r2SCAN predicts that NaLuO2 (C2/c) has a density of 7.42 g/cm³, an energy above competing phases of -142 meV/atom and a cohesive energy of 5.83 eV/atom. r2SCAN predicts that Na3B2H6(BH4) (Pm) has a density of 1.12 g/cm³, an energy above competing phases of 35 meV/atom and a cohesive energy of 3.16 eV/atom. PBEsol predicts that L12 Pt3Zn (Pm-3m) has a density of 18.58 g/cm³ and a states at Fermi level of 0.90 per eV per atom. rev-vdW-DF2 predicts that CsLiWO4 (F-43m) has a density of 4.23 g/cm³ and an energy above competing phases of 12 meV/atom. r2SCAN+rVV10 gives InTiSBr5 (P-1) a density of 4.33 g/cm³, an energy above competing phases of 19 meV/atom and a cohesive energy of 3.44 eV/atom. PBE predicts that BaLaAl (Cmcm) has a density of 4.15 g/cm³, an energy above competing phases of 89 meV/atom, a cohesive energy of 3.37 eV/atom and a states at Fermi level of 1.45 per eV per atom. r2SCAN gives CdSO4 (I4_1/a) a density of 5.17 g/cm³ and a cohesive energy of 4.05 eV/atom. Measurements on CdSO4 (orthorhombic, Pmn21) find a density of 4.691 g/cm³. r2SCAN+rVV10 predicts that MgBe2N2 (P-3m1) has a density of 3.10 g/cm³, an energy above competing phases of -99 meV/atom and a cohesive energy of 5.10 eV/atom. r2SCAN predicts that SrPrAl4 (F-43m) has a density of 4.16 g/cm³, an energy above competing phases of 22 meV/atom and a states at Fermi level of 0.47 per eV per atom. r2SCAN+rVV10 gives ordered Cs0.5K0.5MgCl3 (P-6m2) a density of 2.74 g/cm³, an energy above competing phases of 22 meV/atom and a cohesive energy of 3.62 eV/atom. r2SCAN+rVV10 predicts that TaS2Cl2 (C2/m) has a density of 4.17 g/cm³, an energy above competing phases of 140 meV/atom and a cohesive energy of 4.54 eV/atom. r2SCAN predicts that A15 Mo3Be has a density of 8.79 g/cm³, an energy above competing phases of 126 meV/atom, a cohesive energy of 5.17 eV/atom and a states at Fermi level of 0.75 per eV per atom. Measurements on it find a density of 8.425 g/cm³ (X-ray density). r2SCAN gives TiCu2P2 (P-3m1) a density of 5.53 g/cm³, an energy above competing phases of -4 meV/atom, a cohesive energy of 4.46 eV/atom and a states at Fermi level of 0.18 per eV per atom. r2SCAN predicts that Gd2C2I (C2/m) has a density of 7.25 g/cm³, an energy above competing phases of 14 meV/atom, a cohesive energy of 5.70 eV/atom and a states at Fermi level of 0.26 per eV per atom. r2SCAN predicts that Pd3Ga7 (Im-3m) (spin polarization neglected) has a density of 7.92 g/cm³, a cohesive energy of 3.64 eV/atom and a states at Fermi level of 0.204 per eV per atom. r2SCAN predicts that Ru2AlGe2 (P4/mmm) has a density of 8.38 g/cm³, an energy above competing phases of 33 meV/atom, a cohesive energy of 5.23 eV/atom and a states at Fermi level of 0.35 per eV per atom.